Calculated properties

MgHgTe₂ (P3m1)
functional: r2SCAN+rVV10
V/N: 30.7 Å³/atom

FrAlS2 (C2/c)
functional: HSE06
calculated Eg^dir: 4.34 eV
calculated band gap including spin-orbit coupling: 4.32 eV
calculated SOC-corrected minimum direct gap: 4.33 eV

Sc2AuSi (Amm2)
functional: r²SCAN
free-carrier plasma energy without interband screening: 2.94 eV
smallest principal value of unscreened ħω_p: 2.03 eV
first (lowest) plasmon energy: 13.98 eV
fraction of incident sunlight absorbed by an opaque specimen: 46 %
T_lum (film thickness 10 nm): 26 %
width of the photon-energy range with hyperbolic dispersion: 0.00 eV

Sr₂MgCrN₄ (Pmmn)
functional: r²SCAN
mean atoms-in-molecules (AIM) charge on Sr: 1.50 e
mean atoms-in-molecules (AIM) charge on Mg: 1.68 e
mean atoms-in-molecules (AIM) charge on Cr: 1.79 e
mean atoms-in-molecules (AIM) charge on N: -1.62 e

TiTa₃Mn₄ (P4/mmm)
functional: r²SCAN
density of states at the Fermi level: 0.54 per eV per atom

ScCrAs₂ (R-3m)
functional: r²SCAN
free-carrier plasma energy without interband screening: 2.81 eV
first (lowest) plasmon energy: 18.33 eV
fraction of incident sunlight absorbed by an opaque specimen: 55 %
T_lum (film thickness 10 nm): 27 %
width of the photon-energy range with hyperbolic dispersion: 0.00 eV
⟨ε2^inter⟩ (800–2500 nm): 17

Sr₂Pt₃Ga₄Ge (P-4m2)
functional: r²SCAN
width of the photon-energy range with hyperbolic dispersion: 0.00 eV
⟨ε2^inter⟩ (800–2500 nm): 36

HfZrBiSb (P-6m2)
functional: r2SCAN+rVV10
wavelength of the dip in R(λ): 490 nm
reflectance at the local minimum of the reflection spectrum: 44 %